Simulation summary

When K2Ir(NH3)Cl5 (Pnma) is calculated with r²SCAN shifted to the HSE06 gap, the refractive index at 589 nm (along a) is 1.76, the refractive index at 589 nm (along b) is 1.79 and the refractive index at 589 nm (along c) is 1.77.
When KLiPuSe3 (Cmcm) is calculated with r²SCAN+rVV10 shifted to the HSE06 gap, the refractive index at 589 nm (along a) is 2.50, the refractive index at 589 nm (along b) is 2.55 and the refractive index at 589 nm (along c) is 2.29.
When Sr2PbTe3 (Immm) is calculated with r²SCAN shifted to the HSE06 gap+SOC, the refractive index at 589 nm (along a) is 3.52, the refractive index at 589 nm (along b) is 4.14 and the refractive index at 589 nm (along c) is 3.30.
When CuZnF5 (C2/c) is calculated with r²SCAN shifted to the HSE06 gap, the refractive index at 589 nm (at 43° from b) is 1.86, the refractive index at 589 nm (at 43° from c) is 1.92 and the refractive index at 589 nm (nearly perpendicular to the bc plane) is 2.06.
We ran r²SCAN+U shifted to the HSE06 gap on Na6Co(SO4)4·4H2O (P-1) and found that its refractive index at 589 nm (at 28° from b) is 1.53, its refractive index at 589 nm (at 41° from a) is 1.54 and its refractive index at 589 nm (nearly perpendicular to the ab plane) is 1.56.
When CsTlOsO4 (I-4) is calculated with r²SCAN+rVV10 shifted to the HSE06 gap, the refractive index at 589 nm (across c) is 2.13 and the refractive index at 589 nm (along c) is 1.91.
When RbNaGa2H8 (R-3) is calculated with r²SCAN shifted to the HSE06 gap, the refractive index at 589 nm (across c) is 1.66 and the refractive index at 589 nm (along c) is 1.65.
When Gd4Si3S12 (P21/c) is calculated with r²SCAN shifted to the HSE06 gap, the refractive index at 589 nm (along b) is 2.37, the refractive index at 589 nm (at 39° from a) is 2.37 and the refractive index at 589 nm (at 18° from c) is 2.40.
We ran r²SCAN+rVV10 shifted to the HSE06 gap on Tl4PoSe4 (C2/m) and found that its refractive index at 589 nm (at 16° from a) is 5.38, its refractive index at 589 nm (along b) is 5.78 and its refractive index at 589 nm (at 47° from c) is 5.95.
We ran r²SCAN shifted to the HSE06 gap on FrF2 (I4/mmm) and found that its refractive index at 589 nm (across c) is 1.48 and its refractive index at 589 nm (along c) is 1.96.
We ran r²SCAN+rVV10 shifted to the HSE06 gap on Rb3GePSe7 (P-1) and found that its refractive index at 589 nm (at 14° from a) is 2.31, its refractive index at 589 nm (at 34° from b) is 2.35 and its refractive index at 589 nm (at 45° from c) is 2.63.
We ran r²SCAN shifted to the HSE06 gap+SOC on Sr2BiI (R-3m) and found that its refractive index at 589 nm (across c) is 2.85 and its refractive index at 589 nm (along c) is 3.07.
We ran r²SCAN+rVV10 shifted to the HSE06 gap on C5H6O4Zn (P2/c) and found that its refractive index at 589 nm (at 41° from a) is 1.58, its refractive index at 589 nm (along b) is 1.64 and its refractive index at 589 nm (at 40° from c) is 1.67.
We ran r²SCAN shifted to the HSE06 gap on monoclinic gallium(III) sulfide and found that its refractive index at 589 nm (at 28° from a) is 2.42, its refractive index at 589 nm (along b) is 2.45 and its refractive index at 589 nm (at 59° from c) is 2.47.
When C7H11NNiO8 (P-1) is calculated with r²SCAN+U+rVV10 shifted to the HSE06 gap, the refractive index at 589 nm (at 45° from c) is 1.48, the refractive index at 589 nm (at 39° from b) is 1.82 and the refractive index at 589 nm (at 38° from a) is 1.84.
We ran r²SCAN+rVV10 shifted to the HSE06 gap on C10H12Br4N2Pb (C2/m) and found that its refractive index at 589 nm (at 50° from c) is 2.10, its refractive index at 589 nm (at 38° from a) is 2.17 and its refractive index at 589 nm (along b) is 2.46.
We ran r²SCAN+rVV10 shifted to the HSE06 gap on TlPaCl6 (C2/m) and found that its refractive index at 589 nm (along b) is 1.92, its refractive index at 589 nm (at 4° from c) is 1.94 and its refractive index at 589 nm (nearly perpendicular to the bc plane) is 1.95.
We ran r²SCAN shifted to the HSE06 gap on Cs2Rb2PuO6 (C2/m) and found that its refractive index at 589 nm (at 9° from a) is 1.86, its refractive index at 589 nm (nearly perpendicular to the ab plane) is 1.89 and its refractive index at 589 nm (along b) is 1.90.
We ran r²SCAN+rVV10 shifted to the HSE06 gap on FrAg2AuS2 (C2/m) and found that its refractive index at 589 nm (at 10° from c) is 2.30, its refractive index at 589 nm (along b) is 2.45 and its refractive index at 589 nm (at 13° from a) is 2.62.
We ran r²SCAN+U shifted to the HSE06 gap on Na2MgFeF7 (Imma) and found that its refractive index at 589 nm (along a) is 1.43, its refractive index at 589 nm (along b) is 1.43 and its refractive index at 589 nm (along c) is 1.42.
We ran r²SCAN shifted to the HSE06 gap on AgPbBiF6 (P-31c) and found that its refractive index at 589 nm (across c) is 1.74 and its refractive index at 589 nm (along c) is 1.71.
We ran r²SCAN+rVV10 shifted to the HSE06 gap on C14H28N2O6 (P-1) and found that its refractive index at 589 nm (at 36° from b) is 1.55, its refractive index at 589 nm (at 49° from a) is 1.58 and its refractive index at 589 nm (at 45° from a) is 1.63.
When C18H38N4O7 (C2) is calculated with r²SCAN+rVV10 shifted to the HSE06 gap, the refractive index at 589 nm (along b) is 1.56, the refractive index at 589 nm (at 26° from a) is 1.57 and the refractive index at 589 nm (at 23° from c) is 1.61.
We ran r²SCAN+rVV10 shifted to the HSE06 gap on SbBO3 (P-1) and found that its refractive index at 589 nm (at 54° from a) is 1.91, its refractive index at 589 nm (at 40° from c) is 2.02 and its refractive index at 589 nm (at 35° from b) is 2.09.